{"compound": "monoclinic BiGe₂Sb₃Te₈", "space_group": "Cm, No. 8", "system": "2D sheet, layer count 1", "method": "r2SCAN+rVV10", "theoretical bandgap energy [eV]": 0.55}
{"compound": "tetragonal BGaP₂", "space_group": "P4̄m2, No. 115", "system": "(100) surface, 8.8 Å thick", "method": "r2SCAN+rVV10", "remark": "doubtful: so small a gap may close between the k-points", "theoretical bandgap energy [eV]": 0.06}
{"compound": "orthorhombic ordered W₀.₅Mo₀.₅O₃", "space_group": "Pmc2₁, No. 26", "method": "HSE06@PBE", "theoretical bandgap energy [eV]": 2.95}
{"compound": "cubic ordered LaMg₀.₇₅Zn₀.₂₅", "space_group": "Im3̄m, No. 229", "method": "DFT-PBE", "theoretical bandgap energy [eV]": 0.00}